Simulation summary

Compound & Symmetry & System & Method & Result \\
\hline
Cu3Mo2O9 & Pnma & (101) surface, ending in 2 O (out of 3 O) over Cu, 2 O (out of 3 O), Mo (out of MoO), O (out of MoO), O (out of 3 O), Mo, O (out of 3 O) and O, from the bulk band edges & hybrid DFT (HSE06) & conduction band minimum below the vacuum level 4.93 eV \\
BiSb7Te12 & C2/m & neutral Bi vacancy, Bi-rich & r2SCAN+rVV10 & defect formation enthalpy ΔH$_{f}$ 0.87 eV \\